[DFT (r2SCAN)] Ba5SrAu4 (space group C2/m): bulk resistivity times mean free path along the axis where the product is largest = 40.8 ×10⁻¹⁶ Ω m²
[DFT (r2SCAN)] La4Cd3Tl (space group R-3m): bulk resistivity times mean free path along the axis where the product is largest = 21.5 ×10⁻¹⁶ Ω m², current spin polarisation P = -15 %
[DFT (r2SCAN)] NiRuIrPt (space group P4mm): bulk resistivity times mean free path along the axis where the product is largest = 10.3 ×10⁻¹⁶ Ω m², current spin polarisation P = -4 %
[DFT (r2SCAN)] Y2NiAuAl6 (space group P4mm): bulk resistivity times mean free path along the axis where the product is largest = 17.9 ×10⁻¹⁶ Ω m²
[DFT (r2SCAN)] Ta4NbSn2 (space group R-3m): bulk resistivity times mean free path along the axis where the product is largest = 19.9 ×10⁻¹⁶ Ω m²
[DFT (r2SCAN)] CaPd4 (space group Imma): bulk resistivity times mean free path along the axis where the product is largest = 22.2 ×10⁻¹⁶ Ω m²
[DFT (r2SCAN)] WFeB4 (space group P-6m2): bulk resistivity times mean free path along the axis where the product is largest = 56.8 ×10⁻¹⁶ Ω m²
[DFT (r2SCAN)] SrZn3In (space group I4mm): bulk resistivity times mean free path along the axis where the product is largest = 14.3 ×10⁻¹⁶ Ω m²